Computed values

Calculations on the (100) surface of Cd2Zn3S5 (C2) (4.4 Å film) with HSE06 yield an ionization energy of 6.75 eV. With r2SCAN+rVV10, we obtain for a (10-10)-oriented surface of IrAlF6 (No. 148) (4.3 Å slab) an ionization energy of 7.70 eV. Calculations on a sheet of AlPSe3 (R3) (4 layers) with HSE06+D3(BJ) (remark: doubtful) yield an ionization energy of 3.62 eV. Calculations on a (100)-oriented surface of Tl2CdGeS4 (No. 121) (11.5 Å slab) with LDA yield an ionization energy of 6.08 eV. Calculations on a (11-20)-oriented surface of InAlBP3 (No. 156) (3.7 Å slab) with r²SCAN yield an ionization energy of 5.75 eV. With r²SCAN, we obtain for the (010) surface of CsPdTe (C2/m) (4.6 Å film) an ionization energy of 3.38 eV. Calculations on an isolated sheet of HfSnSSe3 (No. 6) (1-layer slab) with MS-B86bl yield an ionization energy of 5.96 eV. With PBEsol, we obtain for the (11-20) surface of hexagonal La2O2S (P-3m1) (8.0 Å film) an ionization energy of 4.23 eV. With HSE06, we obtain for a sheet of W2MoS4Te2 (remark: doubtful) an ionization energy of 5.05 eV. With r2SCAN+D3(BJ), we obtain for a sheet of Li2SeI6 (R-3) (2 layers) an ionization energy of 6.59 eV. Calculations on an isolated sheet of AlBiSe (No. 11) (thickness of 2 layers) with HSE06+D3 yield an ionization energy of 4.63 eV. Calculations on a (010)-oriented surface of Ba2HgPSb (No. 11) (11.7 Å slab) with LDA yield an ionization energy of 3.91 eV. Calculations on a (100)-oriented surface of Al2BP3 (No. 44) (9.0 Å slab) with r2SCAN+D3(BJ) yield an ionization energy of 5.73 eV. Calculations on a (11-20)-oriented surface of ordered MgS0.5Te0.5 (No. 160) (8.5 Å slab) with PBEsol+SOC yield an ionization energy of 5.58 eV. Calculations on the (100) surface of AgZnPO4 (I-4) (7.7 Å film) with HSE06 yield an ionization energy of 7.96 eV. Calculations on a (100)-oriented surface of Cd3Zn2S3Se2 (No. 44) (4.0 Å slab) with PBEsol yield an ionization energy of 5.67 eV.